DFT results

tetragonal ordered Ge0.8Si0.2(101) slab (I41/amd), hydrogen-terminated film, 11.8 Å thick | DFT (PBEsol) | electron affinity χ 3.6 eV
tetragonal BaAu2InBi (I-4m2) | PET-OMat-S (machine-learned potential) | bulk elastic modulus 54 GPa
monoclinic LaCr4Al8 (C2/m), Cd substituting for Al (14-fold site), 1 of 16 replaced | mBEEF (remark: doubtful: it includes the strain energy of another functional's geometry) | substitutional energy 1.0 eV
orthorhombic Ti5MnPt6 (Immm) | r2SCAN meta-GGA | a-axis length 3.994 angstrom | lattice constant b 7.647 angstrom | c-axis length 11.98 angstrom | D_calc 13.29 g/cm3 | mean distance to the closest neighbouring atom 2.745 angstrom | smallest interatomic separation 2.734 angstrom